Calculated properties

## clean NiAl(110) surface, surface Al atom (bonded to 6 Ni and 4 Al, and to B of the adsorbate; 0.1 Å above the adsorbate-free surface's top heavy atom) beside intact adsorbed BH3, surface concentration Γ = 1.08 nm⁻²
r²SCAN+rVV10 results
shortest Al–Ni bond length: 2.43 Å
longest Al-Ni bond distance: 2.58 Å
shortest Al–Al bond length: 2.82 Å
length of the longest aluminum–aluminum bond: 3.00 Å
Al(surface)-B(adsorbate) bond distance: 2.21 Å